{"compound": "Ir(111), with a quarter layer of O in fcc hollows (2×2)", "system": "surface Ir atom (bonded to 9 Ir, and to N of the adsorbate; 1.1 Å below the adsorbate-free surface's top heavy atom) beside intact adsorbed SiH3(NMe2), coverage 0.98 per nm²", "method": "r2SCAN ΔSCF on r2SCAN+rVV10 geometries", "remark": "its lab check passed, but had no case like this; at best metastable, as a reacted form is lower", "BE(Ir 4f7/2) relative to the Fermi edge with single-line experimental calibration [eV]": 60.39, "Ir 4f7/2 chemical shift referenced to the substrate's own Ir 4f7/2 line [eV]": -0.41, "initial-state part of BE(Ir 4f7/2) − BE(substrate Ir 4f7/2) [eV]": -0.50, "Ir 4f7/2 XPS shift due to final-state effects, measured from the substrate's own peak [eV]": 0.09}